Tl7AgTi8W8O40F8 in Cm, monoclinic by r²SCANh -> volume 15.0 Å³ per atom